Simulation summary

CuSiO$_{3}$ (Pmma, orthorhombic), u: 8.6, double counting: following, bands: pbesol, kelvin: 600 by PBEsol+DMFT at 600 K with U = 8.6 eV, paramagnetic => paramagnet's largest lasting local moment along one axis by DMFT 0.80 μB, largest instantaneous local moment along one axis by DMFT 0.93 μB
CuB2O4 (I-4, No. 82), double counting: fixed, bands: r2scan, kelvin: 600 by r2SCAN+DMFT at 600 K with no U on the anions and a fixed double counting, paramagnetic => paramagnet's largest lasting local moment along one axis by DMFT 0.60 μB, largest instantaneous local moment along one axis by DMFT 0.79 μB